When ZrSnS3Te [P3m1] is calculated with DFT-LDA, the volume is 23.2 Å³ per atom.

When BBaBiS₄ [C2/m, no. 12] is calculated with PET-MAD-S 1.6 (machine-learned potential), the E_form is -1.15 eV atom⁻¹.